DFT results

DFT (r2SCAN) gives an H2O impurity (one molecule, intact or as two OH) in amorphous 2:3:1 In-Ga-Zn oxide (charge 0, as two hydroxyls, with O bonded to Zn at 2.03 Å, In at 2.17 Å, In at 2.49 Å, and O bonded to Zn at 2.00 Å, In at 2.18 Å, In at 2.29 Å) (remark: a learned potential made the glass) a highest harmonic wavenumber of the defect's atoms, with the host held of 3366 cm-1 and a mean Bader charge of that O of -1.26 e.

DFT (r2SCAN) predicts that F_O in low-density a-InGaZnO$_4$ (5.24 g/cm³) (charge -1, as a fluoride ion, with two electrons trapped near it, with F bonded to Ga at 1.86 Å, Zn at 2.34 Å) (remark: a learned potential made the glass) has a highest harmonic wavenumber of the defect's atoms, with the host held of 447 cm-1 and a Bader charge of that F of -0.78 e.

DFT (r2SCAN) gives N on O's site in amorphous In-Zn oxide (In:Zn = 2:1) (charge -1, as a nitride ion, with N bonded to Zn at 1.90 Å, Zn at 1.99 Å, In at 2.09 Å, In at 2.37 Å) (remark: a learned potential made the glass; in a larger cell the conduction band may take its electrons) a highest harmonic wavenumber of the defect's atoms, with the host held of 667 cm-1 and a Bader charge of that N of -1.50 e.

DFT (r2SCAN) gives substitutional F at the O site in a-InGaZnO with In:Ga:Zn = 2:2:1 (Q = +1, fluoride ion, CN = 3, r(In–F) = 2.16/2.26/2.40 Å) (remark: a learned potential made the glass) a highest harmonic wavenumber of the defect's atoms, with the host held of 362 cm-1 and a Bader charge of that F of -0.79 e.

DFT (r2SCAN) gives F on O's site in amorphous In-Ga-Zn oxide (In:Ga:Zn = 1:4:1) (charge +1, as a fluoride ion, with F bonded to Ga at 1.92 Å, Ga at 1.96 Å, Zn at 2.42 Å) (remark: a learned potential made the glass) a highest harmonic wavenumber of the defect's atoms, with the host held of 416 cm-1 and a Bader charge of that F of -0.78 e.

DFT (r2SCAN) predicts that F on O's site in amorphous In-Ga-Zn oxide (In:Ga:Zn = 5:1:3) (charge +1, as a fluoride ion, with F bonded to Zn at 2.01 Å, In at 2.32 Å, In at 2.55 Å) (remark: a learned potential made the glass) has a highest harmonic wavenumber of the defect's atoms, with the host held of 344 cm-1 and a Bader charge of that F of -0.80 e.

DFT (r2SCAN) gives substitutional N at the O site in a-InGaZnO with In:Ga:Zn = 2:1:2 (charge -1, as a nitride ion, with N bonded to Ga at 1.93 Å, Ga at 1.94 Å, In at 2.07 Å, In at 2.18 Å) (remark: a learned potential made the glass) a highest harmonic wavenumber of the defect's atoms, with the host held of 700 cm-1 and a Bader charge of that N of -1.58 e.

DFT (r2SCAN) gives an H2O impurity (one molecule, intact or as two OH) in amorphous 2:1:1 In-Ga-Zn oxide (charge 0, as two hydroxyls, with O bonded to Zn at 2.06 Å, In at 2.11 Å, and O bonded to Ga at 1.85 Å, Zn at 2.04 Å) (remark: a learned potential made the glass) a highest harmonic wavenumber of the defect's atoms, with the host held of 3653 cm-1 and a mean Bader charge of that O of -1.27 e.

DFT (r2SCAN) gives substitutional Cl at the O site in a-InGaZnO with In:Ga:Zn = 1:1:2 (charge +1, as a chloride ion, with Cl bonded to Zn at 2.34 Å, In at 2.55 Å, Zn at 2.57 Å) (remark: a learned potential made the glass) a highest harmonic wavenumber of the defect's atoms, with the host held of 250 cm-1 and a Bader charge of that Cl of -0.64 e.

DFT (r2SCAN) gives the fluorine-on-oxygen substitutional defect in In$_2$O$_3$ (amorphous) (charge -1, as a fluoride ion, with two electrons trapped near it, with F bonded to In at 2.16 Å, In at 2.16 Å) (remark: a learned potential made the glass; the ion has left its site, so it's more like an interstitial near a neutral vacancy; in a larger cell the conduction band may take its electrons) a highest harmonic wavenumber of the defect's atoms, with the host held of 423 cm-1 and a Bader charge of that F of -0.81 e.

DFT (r2SCAN) gives substitutional F at the O site in a-InGaZnO with In:Ga:Zn = 2:1:3 (charge +1, as a fluoride ion, with F bonded to In at 2.17 Å, Zn at 2.38 Å, In at 2.42 Å) (remark: a learned potential made the glass) a highest harmonic wavenumber of the defect's atoms, with the host held of 352 cm-1 and a Bader charge of that F of -0.82 e.

DFT (r2SCAN) predicts that Cl on O's site in amorphous Ga-Zn oxide (Ga:Zn = 1:1) (charge -1, as a chloride ion, with two electrons trapped near it, with Cl bonded to Zn at 2.34 Å) (remark: a learned potential made the glass; the ion has left its site, so it's more like an interstitial near a neutral vacancy) has a highest harmonic wavenumber of the defect's atoms, with the host held of 236 cm-1 and a Bader charge of that Cl of -0.71 e.

DFT (r2SCAN) predicts that fluorine substituting for oxygen in amorphous gallium zinc oxide with Ga:Zn = 2:1 (charge -1, as a fluoride ion, with two electrons trapped near it, with F bonded to Ga at 1.95 Å, Ga at 2.16 Å, Ga at 2.23 Å) (remark: a learned potential made the glass) has a highest harmonic wavenumber of the defect's atoms, with the host held of 406 cm-1 and a Bader charge of that F of -0.81 e.

DFT (r2SCAN) gives substitutional N at the O site in a-InGaZnO with In:Ga:Zn = 1:1:4 (charge -1, as a nitride ion, with N bonded to Zn at 1.89 Å, Zn at 1.93 Å, Zn at 1.94 Å, Zn at 1.95 Å) (remark: a learned potential made the glass; in a larger cell the conduction band may take its electrons) a highest harmonic wavenumber of the defect's atoms, with the host held of 678 cm-1 and a Bader charge of that N of -1.51 e.

DFT (r2SCAN) gives substitutional F at the O site in a-InGaZnO with In:Ga:Zn = 10:1:1 (charge -1, as a fluoride ion, with two electrons trapped near it, with F bonded to In at 2.17 Å, In at 2.28 Å, In at 2.32 Å, In at 2.37 Å) (remark: a learned potential made the glass; in a larger cell the conduction band may take its electrons) a highest harmonic wavenumber of the defect's atoms, with the host held of 400 cm-1 and a Bader charge of that F of -0.82 e.

DFT (r2SCAN) predicts that interstitial Cl in amorphous In-Ga-O with an In/Ga atomic ratio of 3/1 (charge -1, as a chloride ion, with Cl bonded to In at 2.54 Å, In at 2.60 Å, Ga at 2.61 Å, In at 2.91 Å, In at 2.96 Å) (remark: a learned potential made the glass) has a highest harmonic wavenumber of the defect's atoms, with the host held of 298 cm-1 and a Bader charge of that Cl of -0.69 e.